Computed values

Calculations on CdZn4STe4 (Imm2) with Stillinger-Weber (force field) (remark: without LO-TO splitting) yield an ω_max(Γ) of 416 1/cm.